Relaxed structures from a DFT study of these cases:
- (cyclopentadienyl)tris(dimethylamido)hafnium adsorbed on Si(100)-(2×1), with one NH2 and one H on each dimer, and every NH2 on the same side of the row
- the reaction N-H* + HfCp(NMe2)3 → N-Hf(C5H5)(NMe2)2* + HNMe2 (HfCp(NMe2)3 = (cyclopentadienyl)tris(dimethylamido)hafnium) on Si(100)-(2×1), with one NH2 and one H on each dimer, and every NH2 on the same side of the row
- the reaction Si-H* + HfCp(NMe2)3 → Si-Hf(C5H5)(NMe2)2* + HNMe2 (HfCp(NMe2)3 = (cyclopentadienyl)tris(dimethylamido)hafnium) on Si(100)-(2×1), with one NH2 and one H on each dimer, and every NH2 on the same side of the row
- the reaction N-H* + HfCp(NMe2)3 → N-Hf(NMe2)3* + CpH (HfCp(NMe2)3 = (cyclopentadienyl)tris(dimethylamido)hafnium) on Si(100)-(2×1), with one NH2 and one H on each dimer, and every NH2 on the same side of the row

They can include metastable forms and reference structures, such as a clean host or a free molecule. Learned potentials proposed many of the starting structures, and made any amorphous part.

A slab (C11H51HfN7Si56), relaxed in r2SCAN+rVV10 with the first 32 atoms held:
126
Lattice="10.8715 0 0 0 10.8715 0 0 0 32.5" pbc="T T F"
H 0.806 0.806 6.006
H 6.239 0.804 6
H 1.912 1.912 6.006
H 7.35 1.914 6
H 3.524 3.524 6.006
H 8.957 3.522 6
H 4.63 4.63 6.006
H 10.068 4.632 6
H 0.804 6.239 6
H 6.242 6.242 6.006
H 7.348 7.348 6.006
H 1.914 7.35 6
H 3.522 8.957 6
H 8.959 8.959 6.006
H 4.632 10.068 6
H 10.066 10.066 6.006
Si 0 0 6.928
Si 5.436 0 6.928
Si 2.718 2.718 6.928
Si 8.154 2.718 6.928
Si 0 5.436 6.928
Si 5.436 5.436 6.928
Si 2.718 8.154 6.928
Si 8.154 8.154 6.928
Si 4.077 1.359 8.287
Si 9.513 1.359 8.287
Si 1.359 4.077 8.287
Si 6.795 4.077 8.287
Si 4.077 6.795 8.287
Si 9.513 6.795 8.287
Si 1.359 9.513 8.287
Si 6.795 9.513 8.287
Si 8.13 0.027 9.644
Si 5.457 2.702 9.645
Si 10.848 2.74 9.644
Si 8.171 5.413 9.644
Si 2.697 5.458 9.647
Si 0.027 8.131 9.641
Si 5.413 8.176 9.645
Si 2.742 10.844 9.641
Si 1.362 1.354 10.913
Si 4.083 4.085 10.931
Si 6.787 6.79 10.925
Si 9.518 9.515 10.911
Si 6.793 1.367 11.081
Si 9.505 4.075 11.08
Si 1.363 6.798 11.082
Si 4.075 9.508 11.084
Si 2.73 2.702 12.228
Si 8.169 8.144 12.219
Si 0.007 10.867 12.234
Si 5.428 5.447 12.271
Si 8.149 2.721 12.491
Si 0 5.432 12.466
Si 2.731 8.14 12.493
Si 5.441 10.869 12.471
Si 9.593 1.285 13.72
Si 4.008 1.418 13.731
Si 1.433 3.994 13.689
Si 9.443 6.859 13.718
Si 6.896 9.447 13.689
Si 1.295 9.58 13.719
Si 6.724 4.16 13.752
Si 4.15 6.727 13.787
Si 2.192 0.516 14.928
Si 4.919 3.222 14.944
Si 10.37 8.652 14.925
Si 0.481 2.249 14.951
Si 3.188 4.899 14.975
Si 7.649 5.964 14.959
Si 5.967 7.708 14.97
Si 8.678 10.37 14.952
H 2.562 0.127 16.329
H 10.743 8.276 16.328
H 5.266 2.873 16.36
H 8.056 5.601 16.352
N 10.847 2.831 16.502
N 2.638 5.096 16.62
N 5.716 8.372 16.569
H 5.234 9.263 16.59
N 8.369 10.849 16.598
H 7.917 0.874 16.717
H 2.036 5.886 16.814
H 0.615 3.464 16.966
H 5.485 0.774 17.217
H 10.44 2.176 17.156
H 7.88 10.164 17.163
H 5.458 5.668 17.272
H 5.329 7.771 17.284
H 3.301 4.964 17.379
H 7.302 2.34 18.035
H 6.357 4.411 18.102
H 4.062 0.536 18.23
H 2.153 1.903 18.218
C 5.139 0.692 18.261
C 5.786 5.325 18.269
H 3.606 6.84 18.55
H 6.475 6.086 18.666
H 5.611 10.661 18.683
N 5.484 1.867 19.028
C 6.928 2.05 19.032
H 1.577 4.374 19.059
C 2.214 2.252 19.239
N 4.662 5.098 19.157
H 7.447 1.125 19.32
C 3.986 6.342 19.458
H 7.224 2.834 19.733
C 1.904 3.557 19.684
H 4.665 7.056 19.95
Hf 4.405 3.268 20.062
H 3.137 6.18 20.125
H 2.935 0.461 20.355
C 2.623 1.495 20.365
C 2.136 3.613 21.077
C 2.578 2.334 21.5
H 5.849 5.612 21.613
N 5.604 3.533 21.692
H 2.006 4.476 21.714
H 5.598 1.464 22.072
C 6.085 4.769 22.265
H 7.177 4.747 22.405
H 2.843 2.057 22.51
C 5.939 2.399 22.528
H 7.027 2.315 22.671
H 5.641 4.968 23.254
H 5.484 2.47 23.529

A slab (C11H51HfN7Si56), relaxed in r2SCAN+rVV10 with the first 32 atoms held:
126
Lattice="10.8715 0 0 0 10.8715 0 0 0 32.5" pbc="T T F"
H 0.806 0.806 6.006
H 6.239 0.804 6
H 1.912 1.912 6.006
H 7.35 1.914 6
H 3.524 3.524 6.006
H 8.957 3.522 6
H 4.63 4.63 6.006
H 10.068 4.632 6
H 0.804 6.239 6
H 6.242 6.242 6.006
H 7.348 7.348 6.006
H 1.914 7.35 6
H 3.522 8.957 6
H 8.959 8.959 6.006
H 4.632 10.068 6
H 10.066 10.066 6.006
Si 0 0 6.928
Si 5.436 0 6.928
Si 2.718 2.718 6.928
Si 8.154 2.718 6.928
Si 0 5.436 6.928
Si 5.436 5.436 6.928
Si 2.718 8.154 6.928
Si 8.154 8.154 6.928
Si 4.077 1.359 8.287
Si 9.513 1.359 8.287
Si 1.359 4.077 8.287
Si 6.795 4.077 8.287
Si 4.077 6.795 8.287
Si 9.513 6.795 8.287
Si 1.359 9.513 8.287
Si 6.795 9.513 8.287
Si 8.132 0.022 9.644
Si 5.458 2.698 9.644
Si 10.848 2.744 9.643
Si 8.173 5.415 9.643
Si 2.694 5.46 9.644
Si 0.024 8.133 9.644
Si 5.415 8.176 9.646
Si 2.742 10.845 9.641
Si 1.359 1.356 10.91
Si 4.081 4.084 10.921
Si 6.794 6.793 10.926
Si 9.513 9.511 10.922
Si 6.794 1.359 11.079
Si 9.511 4.083 11.081
Si 1.362 6.8 11.083
Si 4.074 9.508 11.083
Si 2.73 2.703 12.221
Si 8.165 8.143 12.243
Si 0.005 10.87 12.234
Si 5.43 5.445 12.253
Si 8.155 2.718 12.476
Si 0.001 5.442 12.48
Si 2.727 8.144 12.491
Si 5.443 10.86 12.474
Si 9.59 1.289 13.718
Si 4.01 1.419 13.717
Si 1.433 3.989 13.689
Si 6.727 4.15 13.724
Si 6.879 9.436 13.718
Si 1.291 9.587 13.72
Si 4.155 6.725 13.766
Si 9.451 6.87 13.752
Si 2.198 0.523 14.921
Si 4.933 3.217 14.927
Si 3.2 4.896 14.944
Si 0.481 2.247 14.954
Si 7.649 5.935 14.951
Si 5.969 7.666 14.989
Si 10.368 8.685 14.953
Si 8.649 10.396 14.964
H 2.584 0.143 16.319
H 5.299 2.847 16.334
H 10.791 8.339 16.349
H 7.994 5.545 16.354
N 10.831 2.813 16.507
N 8.27 0.065 16.58
H 7.744 0.93 16.627
N 2.644 5.129 16.586
N 5.74 8.167 16.645
H 1.781 5.652 16.679
H 5.041 8.877 16.83
H 10.293 2.172 17.075
H 0.653 3.293 17.069
H 3.321 5.517 17.231
H 7.81 10.247 17.164
H 10.37 6.109 17.282
H 5.653 7.445 17.348
H 2.33 7.911 17.322
H 8.79 7.949 17.568
H 0.404 10.613 18.081
C 2.642 8.075 18.344
C 10.467 6.099 18.38
H 2.835 10.291 18.439
H 0.562 5.664 18.64
H 9.946 0.691 18.722
H 9.69 5.411 18.749
C 8.984 7.93 18.653
N 10.313 7.422 18.948
C 2.906 9.333 18.932
C 0.073 0.299 18.963
H 8.861 8.94 19.044
H 0.754 1.157 19.095
H 8.207 7.288 19.098
H 2.702 6.017 19.229
C 2.837 7.082 19.34
Hf 0.801 8.447 20.08
N 0.023 10.324 20.138
C 3.265 9.119 20.286
C 3.225 7.731 20.536
H 3.517 9.891 20.999
H 9.337 0.536 21.064
C 10.354 0.17 21.273
H 9.625 6.561 21.439
H 0.093 1.051 21.528
H 3.432 7.246 21.477
N 0.366 7.796 21.96
H 10.307 10.392 22.147
C 10.195 6.855 22.32
H 10.612 5.946 22.781
H 1.895 8.923 22.87
H 9.497 7.293 23.05
C 1.128 8.188 23.127
H 1.627 7.329 23.602
H 0.481 8.646 23.89

A slab (C11H51HfN7Si56), relaxed in r2SCAN+rVV10 with the first 32 atoms held:
126
Lattice="10.8715 0 0 0 10.8715 0 0 0 32.5" pbc="T T F"
H 0.806 0.806 6.006
H 6.239 0.804 6
H 1.912 1.912 6.006
H 7.35 1.914 6
H 3.524 3.524 6.006
H 8.957 3.522 6
H 4.63 4.63 6.006
H 10.068 4.632 6
H 0.804 6.239 6
H 6.242 6.242 6.006
H 7.348 7.348 6.006
H 1.914 7.35 6
H 3.522 8.957 6
H 8.959 8.959 6.006
H 4.632 10.068 6
H 10.066 10.066 6.006
Si 0 0 6.928
Si 5.436 0 6.928
Si 2.718 2.718 6.928
Si 8.154 2.718 6.928
Si 0 5.436 6.928
Si 5.436 5.436 6.928
Si 2.718 8.154 6.928
Si 8.154 8.154 6.928
Si 4.077 1.359 8.287
Si 9.513 1.359 8.287
Si 1.359 4.077 8.287
Si 6.795 4.077 8.287
Si 4.077 6.795 8.287
Si 9.513 6.795 8.287
Si 1.359 9.513 8.287
Si 6.795 9.513 8.287
Si 8.129 0.024 9.644
Si 5.459 2.697 9.643
Si 10.851 2.74 9.646
Si 8.178 5.409 9.64
Si 2.696 5.458 9.644
Si 0.023 8.134 9.643
Si 5.412 8.18 9.643
Si 2.737 10.851 9.643
Si 1.359 1.357 10.926
Si 4.076 4.075 10.921
Si 6.795 6.791 10.909
Si 9.516 9.52 10.92
Si 6.797 1.364 11.083
Si 9.51 4.072 11.082
Si 1.358 6.795 11.078
Si 4.075 9.519 11.08
Si 10.866 0.008 12.25
Si 2.728 2.707 12.243
Si 5.441 5.434 12.231
Si 8.165 8.139 12.22
Si 5.437 0.006 12.479
Si 8.163 2.708 12.489
Si 0.007 5.424 12.473
Si 2.719 8.154 12.474
Si 1.442 3.999 13.718
Si 6.726 4.151 13.717
Si 4.154 6.725 13.715
Si 9.446 6.855 13.714
Si 6.868 9.424 13.689
Si 1.29 9.586 13.721
Si 9.59 1.288 13.763
Si 4.015 1.434 13.751
Si 2.212 0.499 14.949
Si 7.634 5.958 14.918
Si 10.368 8.652 14.925
Si 8.637 10.332 14.942
Si 0.531 2.229 14.988
Si 4.932 3.251 14.951
Si 3.213 4.961 14.961
Si 5.916 7.681 14.952
H 5.355 2.907 16.348
H 8.021 5.579 16.316
H 10.736 8.28 16.33
H 2.555 0.106 16.351
N 5.391 8.242 16.505
N 0.296 2.728 16.644
N 2.837 5.504 16.577
H 2.303 6.364 16.622
N 8.08 10.568 16.584
H 7.214 0.215 16.672
H 10.458 3.425 16.83
H 4.842 7.602 17.066
H 6.084 8.712 17.075
H 8.755 0.093 17.226
H 2.382 4.813 17.164
H 4.93 0.67 17.258
H 0.223 2.005 17.348
H 7.752 2.476 17.319
H 3.342 2.505 17.547
H 5.848 5.216 18.097
C 8.06 2.639 18.342
C 5.021 0.654 18.357
H 8.249 4.855 18.44
H 5.987 0.22 18.62
C 3.529 2.478 18.632
H 4.489 6.128 18.731
H 4.244 10.834 18.717
N 4.859 1.974 18.931
C 8.32 3.897 18.933
H 3.4 3.485 19.031
C 5.489 5.747 18.985
H 2.752 1.831 19.067
H 8.121 0.58 19.224
H 6.149 6.615 19.151
C 8.255 1.646 19.337
Hf 6.213 3 20.069
N 5.427 4.874 20.139
C 8.676 3.683 20.287
C 8.638 2.294 20.535
H 8.925 4.454 21.002
H 3.826 5.908 21.045
C 4.844 5.557 21.274
H 4.166 1.099 21.407
H 8.844 1.808 21.476
H 5.43 6.445 21.56
N 5.771 2.338 21.944
H 4.787 4.89 22.134
C 4.729 1.394 22.293
H 5.145 0.485 22.755
H 7.287 3.47 22.87
H 4.024 1.828 23.019
C 6.52 2.732 23.117
H 7.018 1.874 23.597
H 5.864 3.186 23.875

A slab (C11H51HfN7Si56), relaxed in r2SCAN+rVV10 with the first 32 atoms held:
126
Lattice="10.8715 0 0 0 10.8715 0 0 0 32.5" pbc="T T F"
H 0.806 0.806 6.006
H 6.239 0.804 6
H 1.912 1.912 6.006
H 7.35 1.914 6
H 3.524 3.524 6.006
H 8.957 3.522 6
H 4.63 4.63 6.006
H 10.068 4.632 6
H 0.804 6.239 6
H 6.242 6.242 6.006
H 7.348 7.348 6.006
H 1.914 7.35 6
H 3.522 8.957 6
H 8.959 8.959 6.006
H 4.632 10.068 6
H 10.066 10.066 6.006
Si 0 0 6.928
Si 5.436 0 6.928
Si 2.718 2.718 6.928
Si 8.154 2.718 6.928
Si 0 5.436 6.928
Si 5.436 5.436 6.928
Si 2.718 8.154 6.928
Si 8.154 8.154 6.928
Si 4.077 1.359 8.287
Si 9.513 1.359 8.287
Si 1.359 4.077 8.287
Si 6.795 4.077 8.287
Si 4.077 6.795 8.287
Si 9.513 6.795 8.287
Si 1.359 9.513 8.287
Si 6.795 9.513 8.287
Si 8.131 0.024 9.641
Si 5.455 2.697 9.643
Si 10.85 2.742 9.646
Si 8.177 5.415 9.645
Si 2.694 5.457 9.643
Si 0.023 8.127 9.642
Si 5.413 8.178 9.645
Si 2.742 10.851 9.644
Si 1.364 1.362 10.923
Si 4.072 4.076 10.922
Si 6.796 6.798 10.922
Si 9.512 9.509 10.913
Si 6.795 1.362 11.076
Si 9.515 4.081 11.085
Si 1.355 6.788 11.082
Si 4.077 9.513 11.084
Si 5.437 5.433 12.232
Si 8.159 8.156 12.241
Si 0.008 10.859 12.225
Si 2.719 2.719 12.252
Si 5.446 0 12.477
Si 8.158 2.715 12.475
Si 0.008 5.428 12.496
Si 2.721 8.139 12.473
Si 9.607 1.288 13.703
Si 4.018 1.43 13.728
Si 6.724 4.15 13.719
Si 4.162 6.724 13.722
Si 9.444 6.87 13.732
Si 6.886 9.456 13.73
Si 1.292 9.571 13.715
Si 1.449 4.008 13.758
Si 2.218 0.493 14.918
Si 4.935 3.23 14.945
Si 7.628 5.959 14.923
Si 10.366 8.667 14.946
Si 0.514 2.206 14.962
Si 3.234 4.965 14.997
Si 5.944 7.68 14.959
Si 8.68 10.4 14.965
H 2.586 0.107 16.32
H 5.374 2.831 16.321
H 7.975 5.612 16.332
H 10.75 8.296 16.347
N 8.376 0.065 16.607
N 0.129 2.561 16.611
N 2.908 5.539 16.604
N 5.645 8.159 16.611
H 7.764 0.871 16.679
H 2.487 6.458 16.668
H 5.141 9.028 16.735
H 10.839 3.506 16.928
H 10.348 1.934 17.065
H 10.365 5.521 17.193
H 5.225 7.451 17.202
H 8.029 10.218 17.234
H 2.481 4.925 17.294
H 8.476 3.758 17.583
H 3.869 3.351 17.95
H 2.51 2.228 18.015
C 10.339 5.621 18.292
H 9.625 6.43 18.507
C 3.164 2.851 18.626
C 8.597 4.023 18.646
H 0.459 5.953 18.617
H 1.168 0.607 18.841
H 7.907 4.857 18.839
H 9.432 1.156 18.95
N 9.96 4.389 18.965
H 3.875 5.321 19.134
H 8.272 3.175 19.246
H 3.767 2.196 19.276
N 2.397 3.829 19.385
C 0.637 0.961 19.711
C 10.131 1.262 19.767
C 3.298 4.835 19.933
Hf 0.5 3.492 20.149
H 2.74 5.603 20.469
H 4.029 4.393 20.631
C 1.194 1.219 20.986
C 9.83 1.708 21.075
H 9.749 6.03 21.128
H 2.232 1.096 21.261
H 8.864 2.027 21.436
N 0.515 4.844 21.666
C 0.154 1.676 21.832
C 10.454 5.913 21.951
H 0.104 6.87 22.098
H 2.165 3.863 22.533
C 1.455 4.665 22.753
H 0.255 1.962 22.868
H 2.044 5.578 22.929
H 9.878 5.717 22.869
H 0.949 4.416 23.699

A slab (C11H51HfN7Si56), relaxed in r2SCAN+rVV10 with the first 32 atoms held:
126
Lattice="10.8715 0 0 0 10.8715 0 0 0 32.5" pbc="T T F"
H 0.806 0.806 6.006
H 6.239 0.804 6
H 1.912 1.912 6.006
H 7.35 1.914 6
H 3.524 3.524 6.006
H 8.957 3.522 6
H 4.63 4.63 6.006
H 10.068 4.632 6
H 0.804 6.239 6
H 6.242 6.242 6.006
H 7.348 7.348 6.006
H 1.914 7.35 6
H 3.522 8.957 6
H 8.959 8.959 6.006
H 4.632 10.068 6
H 10.066 10.066 6.006
Si 0 0 6.928
Si 5.436 0 6.928
Si 2.718 2.718 6.928
Si 8.154 2.718 6.928
Si 0 5.436 6.928
Si 5.436 5.436 6.928
Si 2.718 8.154 6.928
Si 8.154 8.154 6.928
Si 4.077 1.359 8.287
Si 9.513 1.359 8.287
Si 1.359 4.077 8.287
Si 6.795 4.077 8.287
Si 4.077 6.795 8.287
Si 9.513 6.795 8.287
Si 1.359 9.513 8.287
Si 6.795 9.513 8.287
Si 8.13 0.027 9.646
Si 5.461 2.701 9.643
Si 10.847 2.74 9.645
Si 8.172 5.41 9.643
Si 2.697 5.459 9.646
Si 0.026 8.135 9.642
Si 5.414 8.175 9.643
Si 2.738 10.845 9.643
Si 1.354 1.352 10.919
Si 4.086 4.084 10.925
Si 6.787 6.786 10.921
Si 9.52 9.52 10.917
Si 6.796 1.371 11.084
Si 9.503 4.072 11.081
Si 1.362 6.799 11.08
Si 4.075 9.508 11.08
Si 2.738 2.698 12.218
Si 8.174 8.134 12.211
Si 10.869 0.004 12.255
Si 5.429 5.444 12.268
Si 5.438 0.001 12.466
Si 8.15 2.723 12.504
Si 10.87 5.431 12.462
Si 2.731 8.142 12.489
Si 4.01 1.42 13.731
Si 1.442 3.994 13.667
Si 9.447 6.858 13.72
Si 6.887 9.433 13.665
Si 1.297 9.578 13.72
Si 9.579 1.289 13.759
Si 6.72 4.162 13.757
Si 4.146 6.724 13.779
Si 2.191 0.517 14.927
Si 0.494 2.266 14.949
Si 10.368 8.66 14.917
Si 8.631 10.354 14.948
Si 4.918 3.219 14.95
Si 3.187 4.896 14.967
Si 7.649 5.968 14.961
Si 5.96 7.706 14.961
H 2.559 0.13 16.33
H 10.736 8.283 16.322
H 5.258 2.864 16.364
H 8.054 5.608 16.355
N 0.069 2.938 16.488
N 8.017 10.76 16.518
N 2.627 5.114 16.609
N 5.691 8.387 16.556
H 5.12 9.225 16.563
H 2.059 5.932 16.792
H 0.744 3.594 16.869
H 7.437 10.048 16.951
H 8.637 0.3 17.201
H 10.538 2.37 17.218
H 5.385 0.722 17.268
H 5.466 5.648 17.256
H 5.362 7.765 17.283
H 3.288 4.972 17.369
H 7.235 2.138 18.041
H 6.338 4.376 18.092
H 3.93 0.561 18.261
C 5.012 0.675 18.301
H 2.086 1.932 18.263
C 5.787 5.302 18.255
H 3.627 6.854 18.523
H 6.491 6.051 18.648
H 5.44 10.636 18.753
N 5.394 1.853 19.05
C 6.846 1.976 19.057
H 1.546 4.426 19.056
N 4.658 5.102 19.144
C 2.149 2.297 19.278
H 7.314 1.057 19.446
C 4.004 6.361 19.435
H 7.168 2.806 19.691
C 1.861 3.616 19.697
H 4.697 7.07 19.915
Hf 4.361 3.288 20.072
H 3.157 6.221 20.108
H 2.846 0.518 20.429
C 2.548 1.556 20.419
C 2.098 3.696 21.089
C 2.518 2.419 21.537
H 5.843 5.613 21.612
N 5.576 3.538 21.693
H 1.982 4.574 21.708
H 5.543 1.469 22.07
C 6.083 4.767 22.258
H 7.177 4.731 22.376
C 5.91 2.397 22.519
H 2.781 2.159 22.551
H 7 2.294 22.636
H 5.662 4.969 23.256
H 5.481 2.474 23.531

A slab (C11H51HfN7Si56), relaxed in r2SCAN+rVV10 with the first 32 atoms held:
126
Lattice="10.8715 0 0 0 10.8715 0 0 0 32.5" pbc="T T F"
H 0.806 0.806 6.006
H 6.239 0.804 6
H 1.912 1.912 6.006
H 7.35 1.914 6
H 3.524 3.524 6.006
H 8.957 3.522 6
H 4.63 4.63 6.006
H 10.068 4.632 6
H 0.804 6.239 6
H 6.242 6.242 6.006
H 7.348 7.348 6.006
H 1.914 7.35 6
H 3.522 8.957 6
H 8.959 8.959 6.006
H 4.632 10.068 6
H 10.066 10.066 6.006
Si 0 0 6.928
Si 5.436 0 6.928
Si 2.718 2.718 6.928
Si 8.154 2.718 6.928
Si 0 5.436 6.928
Si 5.436 5.436 6.928
Si 2.718 8.154 6.928
Si 8.154 8.154 6.928
Si 4.077 1.359 8.287
Si 9.513 1.359 8.287
Si 1.359 4.077 8.287
Si 6.795 4.077 8.287
Si 4.077 6.795 8.287
Si 9.513 6.795 8.287
Si 1.359 9.513 8.287
Si 6.795 9.513 8.287
Si 8.131 0.024 9.644
Si 5.458 2.697 9.641
Si 10.848 2.742 9.645
Si 8.174 5.414 9.646
Si 2.693 5.459 9.644
Si 0.024 8.132 9.641
Si 5.415 8.176 9.645
Si 2.742 10.846 9.643
Si 1.36 1.358 10.916
Si 4.078 4.079 10.917
Si 6.792 6.793 10.928
Si 9.515 9.512 10.918
Si 6.796 1.364 11.08
Si 9.511 4.079 11.085
Si 1.356 6.796 11.081
Si 4.077 9.509 11.084
Si 2.728 2.71 12.23
Si 5.427 5.435 12.246
Si 8.169 8.145 12.238
Si 0.007 10.867 12.234
Si 8.154 2.719 12.486
Si 0.001 5.436 12.484
Si 2.725 8.14 12.482
Si 5.446 10.868 12.474
Si 9.596 1.287 13.721
Si 4.01 1.422 13.721
Si 1.44 3.998 13.709
Si 6.722 4.157 13.732
Si 4.144 6.71 13.747
Si 9.442 6.863 13.745
Si 6.896 9.45 13.712
Si 1.298 9.583 13.716
Si 2.205 0.514 14.927
Si 4.929 3.219 14.937
Si 5.925 7.7 14.948
Si 10.381 8.664 14.94
Si 0.492 2.24 14.954
Si 3.198 4.909 14.991
Si 7.627 5.959 14.954
Si 8.681 10.382 14.973
H 2.586 0.133 16.327
H 5.321 2.822 16.33
H 7.988 5.55 16.347
H 10.79 8.301 16.334
N 10.841 2.79 16.508
N 5.524 8.314 16.538
H 5.209 9.276 16.544
N 8.379 0.027 16.613
N 2.654 5.145 16.63
H 7.828 0.87 16.719
H 1.903 5.807 16.783
H 0.634 3.334 17.045
H 10.351 2.127 17.095
H 4.878 7.762 17.088
H 8.027 10.194 17.25
H 3.345 5.23 17.366
H 10.081 5.707 17.439
H 5.902 5.685 17.457
H 8.558 7.663 17.459
H 7.895 3.084 18.153
C 5.565 5.559 18.477
C 10.034 5.702 18.539
C 8.612 7.609 18.559
H 5.353 3.349 18.657
H 9.1 2.015 18.878
H 10.163 4.673 18.878
H 0.014 6.296 18.908
H 9.46 8.237 18.871
N 8.777 6.246 19.021
H 7.699 8.056 18.955
C 8.133 2.508 19.055
C 5.299 4.325 19.115
H 7.383 1.704 19.158
H 5.523 7.647 19.261
C 5.385 6.591 19.434
N 8.194 3.359 20.223
Hf 7.428 5.245 20.179
C 4.954 4.594 20.462
C 5.005 5.991 20.656
H 9.667 2.205 21.198
H 4.702 3.853 21.207
C 8.666 2.624 21.377
H 9.541 7.05 21.501
H 8.004 1.779 21.624
H 4.807 6.513 21.58
N 7.879 5.896 22.056
H 8.724 3.279 22.247
C 8.971 6.789 22.393
H 8.605 7.719 22.854
H 6.311 4.858 23.006
H 9.658 6.322 23.114
C 7.118 5.556 23.239
H 6.672 6.445 23.712
H 7.756 5.076 23.997

A slab (H28N4Si56), relaxed in r2SCAN+rVV10 with the first 32 atoms held:
88
Lattice="10.8715 0 0 0 10.8715 0 0 0 32.5" pbc="T T F"
H 0.806 0.806 6.006
H 6.239 0.804 6
H 1.912 1.912 6.006
H 7.35 1.914 6
H 3.524 3.524 6.006
H 8.957 3.522 6
H 4.63 4.63 6.006
H 10.068 4.632 6
H 0.804 6.239 6
H 6.242 6.242 6.006
H 7.348 7.348 6.006
H 1.914 7.35 6
H 3.522 8.957 6
H 8.959 8.959 6.006
H 4.632 10.068 6
H 10.066 10.066 6.006
Si 0 0 6.928
Si 5.436 0 6.928
Si 2.718 2.718 6.928
Si 8.154 2.718 6.928
Si 0 5.436 6.928
Si 5.436 5.436 6.928
Si 2.718 8.154 6.928
Si 8.154 8.154 6.928
Si 4.077 1.359 8.287
Si 9.513 1.359 8.287
Si 1.359 4.077 8.287
Si 6.795 4.077 8.287
Si 4.077 6.795 8.287
Si 9.513 6.795 8.287
Si 1.359 9.513 8.287
Si 6.795 9.513 8.287
Si 8.131 0.024 9.643
Si 5.457 2.698 9.644
Si 10.848 2.741 9.644
Si 8.173 5.415 9.644
Si 2.695 5.459 9.644
Si 0.024 8.131 9.643
Si 5.412 8.177 9.645
Si 2.742 10.847 9.642
Si 1.361 1.357 10.916
Si 4.079 4.082 10.923
Si 6.792 6.794 10.923
Si 9.515 9.513 10.918
Si 6.793 1.36 11.079
Si 9.51 4.079 11.081
Si 1.362 6.797 11.082
Si 4.074 9.51 11.084
Si 2.726 2.71 12.232
Si 8.16 8.15 12.235
Si 0.009 10.865 12.235
Si 5.432 5.442 12.251
Si 8.154 2.716 12.479
Si 0.004 5.436 12.476
Si 2.726 8.142 12.49
Si 5.442 10.865 12.476
Si 9.595 1.287 13.715
Si 4.008 1.421 13.723
Si 1.433 3.995 13.71
Si 6.726 4.15 13.729
Si 9.447 6.868 13.727
Si 6.882 9.445 13.718
Si 1.294 9.581 13.726
Si 4.155 6.723 13.759
Si 2.201 0.517 14.93
Si 4.93 3.22 14.935
Si 7.655 5.941 14.942
Si 10.362 8.668 14.941
Si 0.483 2.238 14.96
Si 3.204 4.909 14.966
Si 5.97 7.665 14.971
Si 8.664 10.39 14.963
H 2.584 0.14 16.33
H 5.305 2.849 16.34
H 8.021 5.573 16.347
H 10.74 8.288 16.34
N 10.828 2.777 16.519
N 8.34 0.05 16.595
N 2.673 5.154 16.615
N 5.719 8.171 16.627
H 7.817 0.914 16.666
H 1.925 5.823 16.753
H 5.014 8.88 16.783
H 10.34 2.108 17.1
H 0.625 3.309 17.062
H 7.898 10.23 17.19
H 3.387 5.312 17.313
H 5.619 7.445 17.323

A slab (H28N4Si56), relaxed in r2SCAN+rVV10 with the first 32 atoms held:
88
Lattice="10.8715 0 0 0 10.8715 0 0 0 32.5" pbc="T T F"
H 0.806 0.806 6.006
H 6.239 0.804 6
H 1.912 1.912 6.006
H 7.35 1.914 6
H 3.524 3.524 6.006
H 8.957 3.522 6
H 4.63 4.63 6.006
H 10.068 4.632 6
H 0.804 6.239 6
H 6.242 6.242 6.006
H 7.348 7.348 6.006
H 1.914 7.35 6
H 3.522 8.957 6
H 8.959 8.959 6.006
H 4.632 10.068 6
H 10.066 10.066 6.006
Si 0 0 6.928
Si 5.436 0 6.928
Si 2.718 2.718 6.928
Si 8.154 2.718 6.928
Si 0 5.436 6.928
Si 5.436 5.436 6.928
Si 2.718 8.154 6.928
Si 8.154 8.154 6.928
Si 4.077 1.359 8.287
Si 9.513 1.359 8.287
Si 1.359 4.077 8.287
Si 6.795 4.077 8.287
Si 4.077 6.795 8.287
Si 9.513 6.795 8.287
Si 1.359 9.513 8.287
Si 6.795 9.513 8.287
Si 8.131 0.023 9.644
Si 5.458 2.694 9.643
Si 10.849 2.742 9.644
Si 8.175 5.417 9.644
Si 2.694 5.458 9.643
Si 0.02 8.132 9.644
Si 5.413 8.177 9.645
Si 2.744 10.848 9.642
Si 1.362 1.359 10.916
Si 4.077 4.075 10.917
Si 6.797 6.799 10.925
Si 9.508 9.511 10.923
Si 6.792 1.356 11.082
Si 9.511 4.08 11.081
Si 1.357 6.796 11.079
Si 4.081 9.516 11.084
Si 2.725 2.711 12.237
Si 5.44 5.43 12.233
Si 0.01 10.864 12.23
Si 8.149 8.16 12.253
Si 8.154 2.715 12.476
Si 0.002 5.436 12.481
Si 2.724 8.147 12.474
Si 5.448 10.863 12.49
Si 9.595 1.284 13.707
Si 4.01 1.426 13.726
Si 1.43 3.994 13.719
Si 6.723 4.144 13.728
Si 4.143 6.706 13.716
Si 9.44 6.866 13.731
Si 1.299 9.583 13.721
Si 6.868 9.436 13.764
Si 2.204 0.517 14.929
Si 4.923 3.229 14.94
Si 7.648 5.937 14.943
Si 10.373 8.663 14.935
Si 0.479 2.231 14.96
Si 3.199 4.925 14.965
Si 5.919 7.619 14.968
Si 8.683 10.388 14.967
H 2.58 0.133 16.328
H 5.302 2.852 16.34
H 8.014 5.571 16.348
H 10.745 8.292 16.341
N 10.805 2.745 16.521
N 8.446 0.053 16.616
N 2.678 5.25 16.598
N 5.405 7.855 16.623
H 1.799 5.747 16.683
H 7.766 0.79 16.758
H 4.659 8.521 16.779
H 10.263 2.072 17.049
H 0.605 3.214 17.115
H 3.365 5.703 17.189
H 6.126 7.996 17.318
H 8.316 10.214 17.323
